According to r²SCAN, the sodium lithium fluoride NaLiF2 (R-3m, #166) has an energy spacing of the two uppermost valence bands of 0.00 eV.
According to r2SCAN+rVV10, the cesium silver actinium chloride Cs2AgAcCl6 (Fm-3m, #225) has an energy spacing of the two uppermost valence bands of 0.00 eV.
At the r²SCAN level, ClNaO2Te (P21/m, #11) shows an energy spacing of the two uppermost valence bands of 0.40 eV.
At the r2SCAN+rVV10 level, Hg11Ga4P4Cl16 (C2/m) shows an energy spacing of the two uppermost valence bands of 0.60 eV.
According to r²SCAN, the potassium zirconium fluoride K2ZrF6 (C2/c, #15) has an energy spacing of the two uppermost valence bands of 0.00 eV.
At the r2SCAN+rVV10 level, Cl10Nb2OTe4 (P-1, #2) shows an energy spacing of the two uppermost valence bands of 0.14 eV.
According to r2SCAN+rVV10, C17H13ClO2 (P21, #4) has an energy spacing of the two uppermost valence bands of 0.00 eV.
At the r2SCAN+rVV10 level, C6H9ClN2 (P-1, #2) shows an energy spacing of the two uppermost valence bands of 0.32 eV.
According to r2SCAN+rVV10, C6H16Cl2N2O3 (P21) has an energy spacing of the two uppermost valence bands of 0.00 eV.
According to r²SCAN, Dy2OSeF2 (P63/m) has an energy spacing of the two uppermost valence bands of 0.00 eV.
At the r2SCAN+rVV10 level, the barium tin sulfide Ba2SnS5 (P21/c, #14) shows an energy spacing of the two uppermost valence bands of 0.00 eV.
According to r2SCAN+rVV10, C18H19N (C2, #5) has an energy spacing of the two uppermost valence bands of 0.01 eV.